First-principles data

Task: estimate the transition-state theory on ωB97M-V//r2SCAN+rVV10 result for the reaction Fe(CO)5 → Fe(CO)4* + CO (neutral ligand's displacement) on β-Si3N4(0001) terminated with 6.0 NH2 and 6.0 NH groups per nm² (1.50 nm² cell) (remark: not checked against measurements).
Answer: log10(k/s⁻¹) from the adsorbed state at 300 °C -1.0 and log10(k/s⁻¹) from the adsorbed state at 400 °C 1.1